DFT results

| formula | space group | system | method | result |
|---|---|---|---|---|
| orthorhombic NiTiSi2 | Pmn21, no. 31 | (100)-oriented surface, 3.8 Å thick | vdW-DF-cx | D(E) averaged from about 0.2 eV below to about 0.2 eV above EF 0.623 states/eV per atom |
| orthorhombic ZnMgSr4N4 | Cmmm, no. 65 | (100)-oriented surface, 10.8 Å thick | LDA | calculated band gap Eg 0.20 eV |